Computed values

| Crystal | Symmetry | Theory | Average volume per atom [Å3/atom] |
|---|---|---|---|
| Sc₃HfN₄ (scandium hafnium nitride) | #139 | r2SCAN | 11 |
| Bi2Ti2O7 | Cc | r2SCANh | 13 |